Simulation summary

Formula; Space group; System; Theory; Remark; Result
PtB; -; (11-20)-oriented slab, thickness ≈ 9 Å, Pd substituted for the outermost Pt; HSE; doubtful; D(E) averaged from about 0.2 eV below to about 0.2 eV above EF 0.154 states/eV per atom
Ru5Co; R32; -; HSE; -; D(E) averaged from about 0.2 eV below to about 0.2 eV above EF 0.764 states/eV per atom
RhNi3; I4/mmm; (100) surface plane, thickness t = 5.3 Å; GGA-PBEsol; -; "D(E) averaged from about 0.2 eV below to about 0.2 eV above EF 1.636 states/eV per atom; spin polarization near the Fermi level -44.47 %; maximum spin magnetic moment on a single atom 0.822 Bohr magnetons"
BaRu2Ge2; Fddd; (100) surface plane, thickness t = 9.5 Å; r²SCAN+SOC; -; D(E) averaged from about 0.2 eV below to about 0.2 eV above EF 0.674 states/eV per atom
Sr2Ir; -; (110) film, about 8 Å thick, with Pt for the outermost Ir; HSE; doubtful; D(E) averaged from about 0.2 eV below to about 0.2 eV above EF 0.493 states/eV per atom
YHf4Ru5; P4/mmm; (110) surface, 9.1 Å film; HISS; -; D(E) averaged from about 0.2 eV below to about 0.2 eV above EF 0.473 states/eV per atom
Pd2Ag7; P-31m; (10-10) surface plane, thickness t = 17.0 Å; LDA; -; D(E) averaged from about 0.2 eV below to about 0.2 eV above EF 0.316 states/eV per atom
Ta2W3Mo4; P-3m1; (11-20) surface plane, thickness t = 8.9 Å; r²SCAN+SOC; -; D(E) averaged from about 0.2 eV below to about 0.2 eV above EF 0.658 states/eV per atom